DFT results

Crystal  System  Functional  Remark  Mean effective co-ordination number of lanthanum  Mean La bond distance [Å]  Average net Bader charge per La atom [e]  Average number of cation neighbors of F  Mean F bond distance [Å]  Average net Bader charge per F atom [e]
isolated slab with 6 metal-atom layers built from bulk ferroelectric Pca21 ZrO$_2$ in the (100) orientation  polar axis c, 1×2 cell, bare, doped with 1 La for Zr and 1 F for O per 51 Å² cell, dopants in the second cation layer  r2SCAN+rVV10  not checked against measurements  6.7  2.375  2.16  3  2.340  -0.83